Computed values

the protonolysis reaction SiF2I2(g) + HI(g) → SiFI3(g) + HF(g) was studied in transition-state theory with Eckart tunneling on ωB97M-V//ωB97X-D3(BJ) (remark: this method missed its lab check on rates), where its log10 of the per-collision reaction probability at 100 °C in the high-pressure limit equals -28.8, its log10 of the per-collision reaction probability at 200 °C in the high-pressure limit equals -23.7, its log10 of the per-collision reaction probability at 300 °C in the high-pressure limit equals -20.3 and its log10 of the per-collision reaction probability at 400 °C in the high-pressure limit equals -18.0.